Simulation summary

| crystal | space group | case | functional | result |
|---|---|---|---|---|
| InTi4N2S | P-6m2, hexagonal | indium-site cadmium, site fraction 1/4 | r²SCAN | cell parameter a 3.128 Å; c lattice constant 12.50 Å; average distance from the dopant site to its 12 nearest neighbors 3.064 Å; atomic volume change ΔΩ/Ω0 -0.107 % |
| RuSr4O6 | R-3c, rhombohedral | - | optB88-vdW | density of states N(E) averaged over approximately EF ± 0.4 eV 0.318 states/eV per atom; electron spin polarization in an energy window around EF -84.85 %; largest on-site spin moment 1.292 μ_B |